Computed values

Crystal & Space group & Functional & Result \\
\hline
TaCoNi2Al4 & P4/mmm, No. 123 & DFT (r2SCAN) & density of states within about 0.2 eV of the Fermi level 0.361 states/eV per atom; spin polarisation near the Fermi level -9.66 %; largest spin moment on one atom 1.275 μB \\
Sc3GaAl3N7 & R3m, No. 160 & DFT-PBEsol & mean electron effective mass 0.43 m_e \\